Simulation summary

crystal, space group, method, result
SrGe₂O₅, C2/c, hybrid DFT (HSE06), calculated band gap 4.35 eV
SrPt₂Al₃, C2/m, DFT (r2SCAN), unscreened plasma energy of free electrons 3.92 eV; least unscreened plasma energy over polarisations 2.45 eV; lowest plasmon 14.77 eV; plasmonic quality −ε1/ε2 at 633 nm 0.99; sunlight absorbed by an opaque piece 32 %; daylight through a 10 nm film 40 %